crystal	system	method	remark	result
reaction Ir(Cp)* + O* → Ir* + cyclo[CH(O)CHCHCHCH]* on Ir(211)	-	rev-vdW-DF2	this method missed its lab check; the saddle is only one stage's, and another may be higher; a much lower path may exist; DFT didn't follow the whole path	reaction barrier referenced to the separately adsorbed reactants 2.26 eV
reaction Ti(CH3NCH2)(N(CH3)2)* → Ti(N(CH3)2)* + CH3NCH2* on Al-terminated Al3Ti(110)	-	rev-vdW-DF2	this method missed its lab check; the program warned about an electronic state	intrinsic activation energy of the surface step, from the adsorbed reactant 1.63 eV
reaction NiCp(NO)(g) + 1/2 Si2Cl6(g) + 9/2 H2(g) → NiSi(s) + CpH(g) + 3 HCl(g) + NH3(g) + H2O(g)	-	rev-vdW-DF2	this method missed its lab check, putting depositions too far uphill	electronic energy of reaction -2.03 eV; free energy change of the reaction at 200 °C, 1 bar of each gas -1.87 eV; free energy change of the reaction at 300 °C, 1 bar of each gas -1.94 eV; free energy change of the reaction at 400 °C, 1 bar of each gas -2.00 eV
free-standing (112)-oriented anatase TiO2 film (I41/amd, 2 cation layers thick)	no adsorbates	r²SCAN+rVV10	not checked against measurements; the film left that phase as it relaxed, and what it became depends on the search	effective co-ordination number of cation layer 1, counting inwards from each face and averaging the two 4.2